Calculated properties

SevenNet-l3i5 (machine-learned potential) run on La4Sn3Ge in Cm, #8 finished: formation enthalpy = -0.8 eV/atom
PBEsol run on YNiBi in P63/mmc, #194 finished: formation enthalpy = -0.6 eV/atom
r²SCAN run on YGaN2 in R3m, #160 finished: formation enthalpy = -1.0 eV/atom
AM05 run on AlGa2P2Sb in Cm finished: formation enthalpy = -0.3 eV/atom
rVV10 run on Pb2MnO2Cl2 in I4/mmm finished: formation enthalpy = -1.4 eV/atom
PBEsol run on Zn9AlGa2 in P-1, #2 finished: formation enthalpy = 0.0 eV/atom
r²SCAN run on Cd2SnSiAs4 in I-4, #82 (remark: doubtful: two programs disagree under PBEsol) finished: formation enthalpy = -0.2 eV/atom